According to harmonic transition-state theory on RPBE//rev-vdW-DF2, the reaction Ru(Me-amd)2(CO)2* → Ru(Me-amd)(CO)2* + Me-amd* on Ru(0001) precovered with 5.0 CH3 per nm² (1.59 nm² cell, Me-amd: N,N'-dimethylacetamidinate) (remark: any barrier to entering the layer is left out; DFT didn't follow the whole path; may be too fast, as any rise to the separated fragments isn't counted) has a log10 of the reactive sticking probability at 300 °C, assuming no blocking by the layer of -30.6.

According to harmonic transition-state theory on r2SCAN+rVV10//rev-vdW-DF2, the surface reaction MoOCl₃_ads → MoOCl₂_ads + Cl_ads on Mo(110) with 10.7 × 10¹⁴ cm⁻² of preadsorbed NH (1.12 nm² surface supercell) (remark: the same calculation in rev-vdW-DF2 missed its lab check on clean surfaces' barriers; the layer rearranges into a higher form than its reference, and a lower one may exist; may be too fast, as any rise to the separated fragments isn't counted) has a log10 of the reactive sticking probability at 300 °C, assuming no blocking by the layer of 0.0.

According to harmonic transition-state theory on optB88-vdW//rev-vdW-DF2, the reaction Ir(hfac)(CO)2* → Ir(CO)2* + hfac* on Ir(111) precovered with 5.6 NH per nm² (1.61 nm² cell, hfac: hexafluoroacetylacetonate) (remark: the same calculation in rev-vdW-DF2 missed its lab check on clean surfaces' barriers; the layer has a lower arrangement that the search missed; the barrier may be too high, as the path starts above the reactants' lowest state; counts from the reactant's rearranged layer; the top may be too high, as its layer is in a higher form than the reactant's; the search may have missed a lower arrangement of the layer; may be too fast, as any rise to the separated fragments isn't counted) has a log10 of the reactive sticking probability at 300 °C, assuming no blocking by the layer of 0.0.

According to harmonic transition-state theory on rev-vdW-DF2, the reaction HI* → H* + I* on Rh(111) precovered with 1.9 (MeCp) per nm² (1.57 nm² surface supercell) (remark: this method missed its lab check on clean surfaces' barriers; any barrier to entering the layer is left out; the saddle is mainly another motion than the bond's breaking) has a log10 of the reactive sticking probability at 300 °C, assuming no blocking by the layer of 0.0.